compound & space group & measured & functional & formation energy [eV/atom] \\
\hline
δ-molybdenum mononitride & P6₃mc & MoN (phase not stated): formation enthalpy = -17 kcal/mol & r²SCAN & -0.51 \\